With r2SCAN, we obtain for TiRuO4 [No. 65] a lattice constant a of 6.495 Å, a lattice constant b of 6.600 Å, a lattice constant c of 2.962 Å, a density of 5.570 g/cm³, a mean distance to the nearest neighbour of 1.962 Å and a shortest distance between two atoms of 1.945 Å.
Calculations on the (101) surface of PtAl [No. 123] (thickness t = 12.8 Å) with PBEsol yield a density of states within about 0.2 eV of the Fermi level of 0.279 states/eV per atom.